Calculated properties

formula & symmetry & system & functional & remark & result \\
\hline
Er$_{4}$Pt$_{3}$ & R-3m & - & r2SCAN meta-GGA & 4f moments left out & net magnetization 0.0 μ_B/atom \\
Tl$_{3}$SbTeS$_{2}$ & P2$_{1}$2$_{1}$2$_{1}$ & - & HSE06+D3 & - & enthalpy of formation -0.3 eV/atom \\
double perovskite Cs2TlAgCl6 & - & - & r²SCAN+rVV10 & - & net magnetization 0.0 μ_B/atom \\
VNiP & Pnma & (210) facet & PET-MAD, on a structure that it relaxed and DFT didn't & - & adsorption energy of atomic carbon with the structure optimized and evaluated by a machine-learning potential 2.53 eV; adsorption energy of atomic oxygen with the structure optimized and evaluated by a machine-learning potential -0.93 eV; ΔE$_{ads}$(C*) − ΔE$_{ads}$(O*) (MLFF energies, MLFF-optimised structures) 3.46 eV \\
Tl$_{2}$AlTeI$_{3}$ & P2$_{1}$ & - & HSE06 hybrid DFT & - & computed bandgap energy 2.1 eV \\
KTa(BO3)2 & R-3 & - & PET-OMat, on slabs that it relaxed and DFT didn't & - & ⟨γ⟩_Wulff (MLIP-only slab relaxation) 0.54 J/m^2; percentage of total facet area on the dominant form of the equilibrium habit, from slabs relaxed by a machine-learned force field (MLFF) alone 51 %; flatness of the Wulff construction from ML-relaxed slabs without DFT relaxation 3.46; Wulff shape elongation (slabs relaxed with an MLIP only) 1; Wulff shape sphericity from slabs relaxed only with a machine-learned potential 0.71 \\
CeNiGa & Pnma & - & r2SCAN meta-GGA & the magnetic order is undecided & largest local moment 0.74 μ_B; saturation magnetic polarisation J$_{s}$ 0.00 T; magnitude of the spin polarisation P at the Fermi energy 0.0 %; lowest energy among non-FM spin configurations, referenced to FM -3 meV per magnetic atom \\
TbThAl$_{4}$ & P6/mmm & - & r2SCAN meta-GGA & - & V/N 22 Å³/atom \\